Calculated properties

[PBEsol] Au5Cu7 [C2/m], neutral O interstitial, 36 atoms/cell: mean density of states in a window of roughly ±0.4 eV centred on EF = 0.290 states/eV per atom
[HSEsol] NiCu5Al4 [Cm], neutral vacant Cu site (next to 6 Al, 4 Cu and 2 Ni), 30 atoms/cell: mean density of states in a window of roughly ±0.4 eV centred on EF = 0.265 states/eV per atom
[PBEsol+D3] B2AsP [P-4m2], neutral As vacancy, 32-atom cell, from the pure elements (remark: doubtful: it includes the strain energy of another functional's geometry): ΔEf = 5.6 eV
[HSE06] PbGeSn2Se3Te [Amm2]: calculated band gap = 0.8 eV
[HSE06] Ti2Al [P6_3/mmc]: mean density of states in a window of roughly ±0.4 eV centred on EF = 0.725 states/eV per atom
[r²SCAN+rVV10] Ta2WC3 (110) surface [I4/mmm], slab thickness = 8.8 Å: mean density of states in a window of roughly ±0.2 eV centred on EF = 0.421 states/eV per atom
[HSE06] TaNb5C6 [P-3m1]: mean density of states in a window of roughly ±0.4 eV centred on EF = 0.283 states/eV per atom
[r²SCAN] V6Pd3Ni2Ag [C2/m]: average distance from Ag to its 12 nearest neighbors = 2.694 Å, average distance from Ni to its 12 nearest neighbors = 2.647 Å